Computed values

gas-phase reaction MoOCl4 + Si(OH)(CH3)(OSiH3)2 → MoO(OSi(CH3)(OSiH3)2)Cl3 + HCl, second reactant: a molecular model of a silanol beside a methyl; surface modeled: a low-k organosilicate
functional: ωB97M-V//ωB97X-D3(BJ)
remark: not checked against measurements
activation enthalpy at 298 K relative to the separated reactants on the singlet surface: -5.1 kJ/mol